Calculated properties

Task: estimate the DFT (PBEsol) result for randomly placed S atoms on Si sites in TiSi2 (titanium silicide) (space group Fddd, orthorhombic) (concentration 4% on the silicon sublattice, 2.9 per 100 sites overall).
Answer: smallest nearest-neighbour separation between sulfur atoms 2.78 Å, minimum S–Ti nearest-neighbor distance 2.41 Å, minimum S–Si nearest-neighbor distance 2.40 Å, smallest nearest-neighbour separation between titanium atoms 3.01 Å, minimum Ti–Si nearest-neighbor distance 2.48 Å and smallest nearest-neighbour separation between silicon atoms 2.43 Å